First-principles data

r2SCAN on an unrelaxed geometry taken from a crystal gives gaseous Cu4Ni2(dmae)4(acac)2(OH)2Cl4 (from the crystal with space group P21/c, 2 formula units per primitive cell) an energy of the broken-symmetry S = 3 state relative to the broken-symmetry S = 1 state of 1.0 kJ/mol, an energy of the broken-symmetry S = 2 state relative to the broken-symmetry S = 1 state of 1.0 kJ/mol, an energy of the S = 4 state relative to the broken-symmetry S = 1 state of 5.0 kJ/mol, an energy of the broken-symmetry S = 0 state relative to the broken-symmetry S = 1 state of 80.0 kJ/mol, an energy of the S = 5 state relative to the broken-symmetry S = 1 state of 287 kJ/mol and an energy of the S = 0 state relative to the broken-symmetry S = 1 state of 379 kJ/mol.